IrNiAgF6 (space group P-31c) was studied in r²SCAN+U, where its Ag c-axis RMS displacement at 298 K equals 0.105 Å, its √⟨u_⊥c²⟩ of Ag at 298 K equals 0.126 Å, its Ni c-axis RMS displacement at 298 K equals 0.129 Å, its √⟨u_⊥c²⟩ of Ni at 298 K equals 0.096 Å, its Ir c-axis RMS displacement at 298 K equals 0.115 Å and its √⟨u_⊥c²⟩ of Ir at 298 K equals 0.090 Å. Within DFT (r2SCAN), β-Zr2O9P2 (at a temperature of 600 K) is found to have a frequency at which the normalised accumulated lattice thermal conductivity reaches 50% of 80 cm⁻¹ and a frequency at which the normalised accumulated lattice thermal conductivity reaches 90% of 292 cm⁻¹. Within r²SCAN + spin-orbit coupling, Hf2N2S (space group P-3m1) is found to have an undoped conductivity σ along lattice vector a divided by scattering time τ at 600 K of 3.8e-05 ×10¹⁸ per Ω m s, an undoped conductivity σ along lattice vector a divided by scattering time τ at 900 K of 0.0034 ×10¹⁸ per Ω m s, an undoped electrical conductivity over relaxation time along the c axis at 600 K of 3.5e-05 ×10¹⁸ per Ω m s and an undoped electrical conductivity over relaxation time along the c axis at 900 K of 0.0030 ×10¹⁸ per Ω m s. OsSbSe (space group P2_1/c) was studied in HSE06 + spin-orbit coupling, where its S_undoped(900 K) equals 144 μV K⁻¹. SnMg2SiP4 (space group I-4) was studied in DFT (r2SCAN), where its specific isochoric heat capacity c_v at T = 298 K equals 0.536 kJ/(kg K). Cu2HgSiS4 (space group Pmn21) was studied in DFT (r2SCAN), where its temperature derivative of the energy gap at 300 K equals -0.23 meV/K, its zero-point motion correction to the bandgap equals -84 meV, its band gap renormalization at 300 K equals -121 meV, its change in band gap from 0 to 300 K equals -37 meV and its Tr(ε_∞)/3 equals 8.10. La2O5Se (space group Pc) was studied in DFT (r2SCAN) (remark: signs depend on the cell's orientation), where its electro-optic tensor element r21 equals 0.21 pm/V, its electro-optic tensor element r23 equals 0.14 pm/V, its electro-optic tensor element r42 equals 0.03 pm/V and its electro-optic tensor element r62 equals 0.01 pm/V. CaPdB2O6 (space group R-3) (at a temperature of 300 K) was studied in DFT (r2SCAN), where its frequency at which the normalised accumulated lattice thermal conductivity reaches 50% equals 94 cm⁻¹ and its frequency at which the normalised accumulated lattice thermal conductivity reaches 90% equals 196 cm⁻¹. Within PBEsol + spin-orbit coupling, hP12-WB2 is found to have a critical temperature T_c (Coulomb pseudopotential μ* = 0.10) of 0.64 K and a critical temperature T_c (Coulomb pseudopotential μ* = 0.16) of 0.00 K. ordered In0.5Al0.5Se (space group I4/mcm) was studied in r²SCAN+rVV10, where its mean phonon frequency ⟨ω⟩ for In atoms equals 77 cm⁻¹, its mean phonon frequency ⟨ω⟩ for Al atoms equals 316 cm⁻¹ and its mean phonon frequency ⟨ω⟩ for Se atoms equals 140 cm⁻¹. Ir5AuS8 (space group F-43m) was studied in DFT (r2SCAN), where its vibrational free energy at 50 K equals 42 meV/atom, its vibrational free energy at 100 K equals 39 meV/atom, its vibrational free energy at 200 K equals 24 meV/atom, its vibrational free energy at 298 K equals -1 meV/atom, its vibrational free energy at 600 K equals -118 meV/atom and its vibrational free energy at 1000 K equals -331 meV/atom. Within r²SCAN + spin-orbit coupling, electrons in SnH5C2PO3 (space group Cc) is found to have a max. power factor/τ (T = 300 K) of 6.3 ×10¹⁰ W/(m K² s), a max. power factor/τ (T = 600 K) of 12 ×10¹⁰ W/(m K² s) and a max. power factor/τ (T = 900 K) of 15 ×10¹⁰ W/(m K² s).